Computed values

crystal  system  theory  remark  energy barrier to polarisation reversal, ΔE_b [meV per formula unit]  end-point energy difference of the switching path (final minus initial) at fixed dopant arrangement [meV per formula unit]
polar orthorhombic (Pca21) Hf0.5Zr0.5O2 with Co on 6.25% of the cation sites and compensating vacancies on 3.12% of the O sites  stress-free, one quasi-random Hf15Zr15Co2O62 cell, uniform polarization reversal with the polar and spacer layers swapping roles  DFT (PBEsol)  not checked against measurements  46.6  34.5